DFT results

Compound  Space group  expt.  Method  Result
monoclinic ordered Ba0.5Sr1.5TeBr2  Pm, monoclinic  -  r²SCAN+D3(BJ)  calculated density 4.240 g/cm³; mean nearest-neighbour distance 3.127 Å; lattice constant a 8.175 Å; unit-cell parameter b 4.709 Å; unit-cell edge length c 10.30 Å; conventional-cell β 105.6 °
orthorhombic ordered Ti0.75Zr0.25Ru  Pmmm, orthorhombic  -  r²SCAN  calculated density 8.752 g/cm³; mean nearest-neighbour distance 2.655 Å; lattice constant a 3.117 Å; unit-cell parameter b 4.414 Å; unit-cell edge length c 8.815 Å; mean bond length between the Zr site and its 8 nearest neighbours 2.735 Å
triclinic ordered NbOI0.5Br1.5  P1, triclinic  -  r²SCAN+D3(BJ)  calculated density 5.049 g/cm³; mean nearest-neighbour distance 2.252 Å; lattice constant a 3.882 Å; unit-cell parameter b 7.173 Å; unit-cell edge length c 7.378 Å; average nearest-neighbor distance around Br (CN = 2) 2.626 Å
monoclinic InAl2P2Bi  Cm, monoclinic  -  r²SCAN  calculated density 4.782 g/cm³; mean nearest-neighbour distance 2.457 Å; lattice constant a 13.70 Å; unit-cell parameter b 4.162 Å; unit-cell edge length c 5.907 Å; conventional-cell β 114.9 °
tetragonal Sc5Te  P4/mmm, tetragonal  -  r²SCAN  calculated density 4.066 g/cm³; mean nearest-neighbour distance 3.136 Å; lattice constant a 3.788 Å; unit-cell edge length c 10.03 Å; d_avg (Sc site to first-shell neighbours) 3.332 Å
orthorhombic ordered Ga0.5Al0.5Sb  Pmn21, orthorhombic  -  r²SCAN  calculated density 4.845 g/cm³; mean nearest-neighbour distance 2.659 Å; lattice constant a 4.339 Å; unit-cell parameter b 7.513 Å; unit-cell edge length c 7.154 Å; mean bond length between the Sb site and its 4 nearest neighbours 2.665 Å
rhombohedral zirconium disulfide (ZrS2)  R-3m, rhombohedral  ZrS2 (hexagonal, P-3m1): density 3.82 g/cm³ (298 K)  rVV10  calculated density 3.640 g/cm³; mean nearest-neighbour distance 2.588 Å; lattice constant a 3.707 Å; unit-cell edge length c 17.86 Å; mean bond length between the Zr site and its 6 nearest neighbours 2.588 Å
cubic Pt2YMg  Fm-3m, cubic  -  r²SCAN  calculated density 11.17 g/cm³; mean nearest-neighbour distance 2.896 Å; lattice constant a 6.689 Å; mean bond length between the Pt site and its 8 nearest neighbours 2.896 Å
cubic PtNi3Sc4Sb4  P-43m, cubic  -  r²SCAN  calculated density 7.371 g/cm³; mean nearest-neighbour distance 2.655 Å; lattice constant a 6.161 Å; average nearest-neighbor distance around Pt (CN = 8) 2.717 Å; average nearest-neighbor distance around Ni (CN = 8) 2.652 Å
AlAgZn  P-6m2  -  r²SCAN  calculated density 6.840 g/cm³; mean nearest-neighbour distance 2.657 Å; lattice constant a 4.477 Å; unit-cell edge length c 2.801 Å; mean bond length between the Al site and its 14 nearest neighbours 2.920 Å
cubic SnZnCaBa  F-43m, cubic  -  r²SCAN  calculated density 4.720 g/cm³; mean nearest-neighbour distance 3.457 Å; lattice constant a 7.983 Å; mean bond length between the Sn site and its 8 nearest neighbours 3.457 Å
orthorhombic AlAuSSe  I212121, orthorhombic  -  r²SCAN  calculated density 6.199 g/cm³; mean nearest-neighbour distance 2.347 Å; lattice constant a 5.584 Å; unit-cell parameter b 5.860 Å; unit-cell edge length c 10.97 Å; mean bond length between the Au site and its 4 nearest neighbours 2.621 Å